Simulation summary

reaction MoH2Cp2* → MoHCp2* + H* on Mo(110) precovered with 11.4 H per nm², A = 1.75 nm² by harmonic transition-state theory on optB88-vdW//rev-vdW-DF2 (remark: the same calculation in rev-vdW-DF2 missed its lab check on clean surfaces' barriers; an adsorbed state may be short-lived; may be too fast, as any rise to the separated fragments isn't counted) -> log10 of the forward rate constant in s⁻¹ (200 °C) 9.3, log10 of the forward rate constant in s⁻¹ (300 °C) 10.0, log10 of the forward rate constant in s⁻¹ (400 °C) 10.5
dissociation of adsorbed NHNH into 2 adsorbed NH on Ru(101̄1) by harmonic transition-state theory on RPBE//rev-vdW-DF2 -> log10 of the forward rate constant in s⁻¹ (200 °C) 7.5, log10 of the forward rate constant in s⁻¹ (300 °C) 8.5, log10 of the forward rate constant in s⁻¹ (400 °C) 9.3, log10 of the backward rate constant in s⁻¹ (300 °C, per site at unit coverages) -7.0, log10 of the reaction probability per collision from the gas (300 °C) 0.0
loss of one F atom from adsorbed RhF₆ to the Rh(111) surface, leaving RhF₅* and F* by harmonic transition-state theory on RPBE//rev-vdW-DF2 -> log10 of the forward rate constant in s⁻¹ (200 °C) 4.8, log10 of the forward rate constant in s⁻¹ (300 °C) 6.2, log10 of the forward rate constant in s⁻¹ (400 °C) 7.2, log10 of the backward rate constant in s⁻¹ (300 °C, per site at unit coverages) 0.3, log10 of the reaction probability per collision from the gas (300 °C) 0.0